Compound; Space group; Case; Method; Remark; Conduction-band effective mass [m₀]; measured
ordered Cd0.5Zn0.5S0.5Se0.5; Pmm2; +3.6% uniaxial strain along [010]; DFT-r2SCAN; -; 0.14; -
Mg7SeTe6; R-3m; -; DFT-PBE; -; 0.22; -
indium gallium zinc oxide (InGaZnO4); R3m; -; DFT-PBE; -; 0.20; InGaZnO4 (amorphous): electron mass 0.34 m_e
Ge5SiP6; Cm; +1.2% uniaxial strain along [100]; PBE+D3(BJ); doubtful: the gap is so narrow that the bands may be inverted; 0.30; -